Computed values

crystal, case, functional, remark, "log10 of the net rate per site in s⁻¹, ignoring competing reactions (150 °C)", "log10 of the net rate per site in s⁻¹, ignoring competing reactions (250 °C)", "log10 of the net rate per site in s⁻¹, ignoring competing reactions (350 °C)"
amorphous SiO2 with 4.1 OH/nm², "reaction O-H* + Hf(MeCp)2Me(OMe) → O-Hf(MeCp)2(OMe)* + CH4 (Hf(MeCp)2Me(OMe) = methoxo(methyl)bis(methylcyclopentadienyl)hafnium) at a full inhibitor layer of bis(dimethylamino)dimethylsilane (bound by SiMe2(NMe2)2 + H* → SiC4H12N* + C2H7N; 2.1 per nm²), less one molecule per cell,, A = 1.45 nm², P = 10 Pa", transition-state theory on rev-vdW-DF2//r2SCAN+rVV10, not checked against measurements; one patch of a glass that a learned potential made; the reference layer relaxed to a lower form; the slab has a lower form; with estimated vibrations, -8.1, -7.3, -6.7